Calculated properties

1. amorphous indium gallium zinc oxide with an atomic ratio of In:Ga:Zn = 5:1:6, O atom (bonded to 3 In and 1 Zn at 2.05 to 2.18 Å), quenched structure 1, no defects: HSE06 on r2SCAN geometries (remark: such values missed their lab check; a learned potential made the glass) NQCC C_Q for ¹⁷O -1.87 MHz